Simulation summary

Formula  System  Method  Remark  C_Q (e²qQ/h) of ¹⁷O [MHz]
amorphous InGaZnO4 of low density (4.75 g/cm³)  O atom (bonded to 2 In and 1 Ga at 1.87 to 2.12 Å), defect-free, quenched sample 5  LAK on r2SCAN geometries  such values missed their lab check; a learned potential made the glass  4.78